A V atom (in Cl2OV; bonded to O and 2 Cl, and to N of the surface) of the adsorbed product of the step N-H* + VOCl3 → N-VOCl2* + HCl on (0001) face of beta-Si3N4 bearing 6.0 NH2 and 6.0 NH species per square nanometre (areal coverage of 0.67 per square nanometer) was studied in r²SCAN ΔSCF on r²SCAN+rVV10 geometries (remark: not checked against measurements; the product may have lower forms; less sure, as electrons probably drifted into a level that the hole pulls down; less sure for a transition metal in a compound), where its V 2p3/2 core-level shift relative to V bonded to O and 3 Cl in gas-phase VOCl3 equals -4.17 eV and its ΔBE_final(V 2p3/2) vs. V bonded to O and 3 Cl in gas-phase VOCl3 equals -1.98 eV. Within r²SCAN ΔSCF on r²SCAN+rVV10 geometries, a V atom (in C3H7O2V; bonded to 2 O, and to 2 O of the surface) of the adsorbed product of the step O-VO(OiPr)2* + H → O-VO(OiPr)* + iPrOH (earlier: VO(OiPr)3 binds at O-H and loses OiPr as iPrOH) on α-cristobalite SiO2(101) surface with 4.9 single silanol groups per nm² (areal coverage of 0.61 per square nanometer) (remark: not checked against measurements; the product may have lower forms; about the mean of a spin-split line; less sure for a transition metal in a compound) is found to have a core-level V 2p3/2 binding-energy shift (relative to V bonded to 4 O in gaseous VO(OiPr)3) of -0.85 eV, an initial-state part of the V 2p3/2 shift (relative to V bonded to 4 O in gaseous VO(OiPr)3) of -0.93 eV and a final-state (screening) part of the V 2p3/2 shift (relative to V bonded to 4 O in gaseous VO(OiPr)3) of 0.08 eV.